DFT results

Pd2Au4In5Sn3 (P1) was studied in DFT-PBEsol (remark: doubtful: the cell and its end members may not have kept one structure), where its enthalpy of mixing ΔH_mix from the C2/m end members PdAu2Sn4 and PdAu2In4 equals 2.449 meV per atom.